When gaseous Ta(NtBu)H3⁻ (doublet, anion of: (tert-butylimido)trihydridotantalum) is calculated with ωB97X-D3(BJ), the minimum Hirshfeld spin population ρ$_s$ among H atoms bonded only to the central Ta is 0.01 and the maximum spin population from Hirshfeld analysis on one lone hydrogen atom attached to the central tantalum atom is 0.04.